Simulation summary

1. NpSeO5 [P21/m, No. 11]: HSE06+D3(BJ) (remark: doubtful: the result may owe much to the strain of another method's geometry) calculated band-gap energy 3.22 eV
2. Hf-Ti-Mo-Ni compound HfTiMoNi [P4mm, No. 99], neutral vacant Ti site (VTi), supercell size: 32 atoms, reference: pure elements: PET-OMat-S (machine-learned potential) defect formation enthalpy ΔHf 3.30 eV